Q: What does DFT-r2SCAN give for Ti7MnAl24 (P4/mmm)?
A: The bulk modulus is 113 GPa.

Q: What does r²SCAN+rVV10 give for LaInSe3 (P21/m)?
A: The volume is 25.6 Å³/atom.